Calculated properties

At the the study of a defect (r2SCAN, against HSE06's band edges) level, oxygen at the nitrogen position in In2GaN3 (space group Cm) shows a mid-gap defect formation energy in the most favourable chemical-potential limit of -0.70 eV.

At the r2SCAN+rVV10 level, the (001) facet of OsInGa2 (space group P42/mnm) shows a specific surface energy of 1.55 J/m2.

According to r2SCAN+rVV10, Mg17OsS18 (space group Pmmm) has a magnetic moment of 0.00 μB/atom.

According to r2SCAN, ErCuW2O8 (space group P2/c) has a compression modulus of 109 GPa.

At the r2SCAN level, W4BeB4 (space group Cmcm) shows an E_form of -0.32 eV atom⁻¹.

According to r2SCAN, Ac3SiS2 (space group Pmma) has a magnetic moment of 0.00 μB/atom.

At the a learned potential, on slabs that it relaxed and DFT didn't level, CdAl (space group P63/mmc) (face: (0 0 1)) shows a weighted surface energy ⟨γ⟩ from the Wulff construction (slabs optimised with an ML potential, not with DFT) of 0.68 J/m2, a surface area share of the dominant form in the equilibrium morphology (slabs relaxed by ML potential, not DFT) of 40 %, an equilibrium crystal shape (ECS) flatness (slabs relaxed by ML potential, not DFT) of 1.65, an equilibrium morphology elongation (slabs optimised with an ML potential, not with DFT) of 1, a Wulff particle sphericity Ψ (surface slabs relaxed by a machine-learning force field, not DFT) of 0.88 and an area fraction of {001} facets in the Wulff shape (MLIP-relaxed slabs, no DFT relaxation) of 40 %.

At the r2SCAN+rVV10 level, Cs2Na2Bi2TeS3 (space group Pc) shows a calculated energy gap of 1.62 eV.

At the r2SCAN+rVV10 level, RbKNa2Bi2Si2O7(CO3)2 (space group P1) shows a density ρ of 4.63 g/cm³, an E_compound − E_competing phases of 46 meV per atom and a cohesive energy of 5.16 eV atom⁻¹.

According to r2SCAN, Pb2Sc4TiO12 (space group P-1) has a magnetic moment of 0.00 μB/atom.

At the r2SCAN level, BaLa5Hf12N18 (space group C2/m) shows a cell volume per atom of 13.5 Å3/atom.

At the r2SCAN+rVV10 level, the (210) surface of PdSn4Te4 (space group P-43m) (remark: perhaps lowered by a distortion) shows a specific surface energy of 0.30 J/m2.